DFT results

## Si(100)-2×1 surface saturated with H–Si–Si–NH₂ dimers, all oriented the same way within a row, Si atom (in ClH2Si; bonded to 2 H and Cl, and to N of the surface) of the adsorbed product of the step N-H* + SiH2Cl2 → N-SiH2Cl* + HCl, θ = 0.85 nm⁻²
r2SCAN ΔSCF on r2SCAN+rVV10 geometries results
remark: not checked against measurements; the product may have lower forms
core-level Si 2p3/2 binding-energy shift (relative to Si bonded to 2 H and 2 Cl in gaseous SiH2Cl2): -2.87 eV
initial-state part of the Si 2p3/2 shift (relative to Si bonded to 2 H and 2 Cl in gaseous SiH2Cl2): -1.24 eV
final-state (screening) part of the Si 2p3/2 shift (relative to Si bonded to 2 H and 2 Cl in gaseous SiH2Cl2): -1.63 eV

## amorphous Al₂O₃ surface with OH at an areal density of 7.2 nm⁻², Si atom (in Cl5Si2; bonded to 3 Cl and Si) of the adsorbed product of the step O-H* + Si2Cl6 → O-Si(SiCl3)Cl2* + HCl (SiCl3 = trichlorosilyl), θ = 0.90 nm⁻²
PBEsol ΔSCF on r2SCAN+rVV10 geometries results
remark: not checked against measurements; one small patch, and a learned potential made the glass; the surface is metastable, as it has a lower form; the product may have lower forms
core-level Si 2p3/2 binding-energy shift (relative to Si bonded to 3 Cl and Si in gaseous Si2Cl6): -1.27 eV